Compound & Space group & Method & Result \\
\hline
Y2Ni4PdAs3 & P-4m2 & r2SCAN meta-GGA & mean Bader charge on yttrium atoms 1.78 e; mean Bader charge on nickel atoms -0.21 e; mean Bader charge on palladium atoms -0.57 e; mean Bader charge on arsenic atoms -0.72 e \\
AgSb$_{5}$ & Cmmm & r²SCAN+rVV10 & ΔH$_{f}$ 0.10 eV per atom \\
Li3Ni4O8 & C2/m & r²SCAN+U & nickel 3d occupation number per atom 8.0; VBM-referenced center of mass of the occupied Ni 3d partial DOS -3.94 eV; oxygen 2p occupation number per atom 5.0; VBM-referenced center of mass of the occupied O 2p partial DOS -3.61 eV \\
Mg2Ni3Al9 & C2/c & r2SCAN meta-GGA & ΔH$_{f}$ -0.34 eV per atom \\
GeB$_{2}$F$_{8}$ & C2/m & r²SCAN+rVV10 & calculated E$_{g}$^dir 5.76 eV \\
NbFeNi14 & P4/mmm & r2SCAN meta-GGA & calculated E$_{gap}$ 0.00 eV \\
RhBa$_{3}$LiO$_{6}$ & C2/c & r2SCAN meta-GGA & zz component of the Li electric-field-gradient tensor in its principal axis system -0.17 ×10²¹ V/m²; η$_{Q}$(Li) 0.68; magnitude of the Li quadrupole coupling constant 0.165 MHz; highest zero-field quadrupole resonance frequency of the Li nuclei 0.088 MHz; zz component of the Rh electric-field-gradient tensor in its principal axis system 13.1 ×10²¹ V/m²; η$_{Q}$(Rh) 0.17 \\
tetragonal Ruddlesden-Popper Hf$_{2}$Sr$_{3}$O$_{7}$ & - & r2SCAN meta-GGA & zz component of the Hf electric-field-gradient tensor in its principal axis system -0.089 ×10²¹ V/m²; η$_{Q}$(Hf) 0.00; magnitude of the Hf quadrupole coupling constant 7.26 MHz; highest zero-field quadrupole resonance frequency of the Hf nuclei 1.56 MHz \\
K$_{2}$SiH$_{5}$F & I4mm & r2SCAN meta-GGA & potassium 3p occupation number per atom 6.0; VBM-referenced center of mass of the occupied K 3p partial DOS -13.16 eV; silicon 3p occupation number per atom 2.4; VBM-referenced center of mass of the occupied Si 3p partial DOS -4.02 eV; hydrogen 1s occupation number per atom 1.3; VBM-referenced center of mass of the occupied H 1s partial DOS -2.57 eV \\
CoMnGe & Ima2 & r2SCAN meta-GGA & germanium 4p occupation number per atom 3.3; occupied Ge 4p band centre relative to E$_{F}$ -4.36 eV \\
Al$_{8}$Ga & I4/mmm & r2SCAN meta-GGA & reflectivity at 450 nm 91 %; reflectivity at 550 nm 89 %; reflectivity at 633 nm 87 %; reflectivity at 650 nm 87 % \\
TlInC$_{2}$O$_{6}$ & C2/c & r2SCAN meta-GGA & stiffness coefficient c$_{46}$ 6.3 GPa \\
Cr3Ti3Nb2O16 & P1 & r²SCAN+U & volume 11.6 Å^3/atom \\
Sr$_{3}$Ba$_{2}$Si$_{4}$ & P2$_{1}$/c & r2SCAN meta-GGA & DOS at the Fermi level 0.49 per eV per atom \\
Ti$_{2}$S$_{3}$ & P$\bar{3}$1c & r2SCAN meta-GGA & volume 17.7 Å^3/atom \\
K$_3$TiCl$_6$ & P2$_1$/c & r²SCAN+U+rVV10 & magnetization 0.044 T \\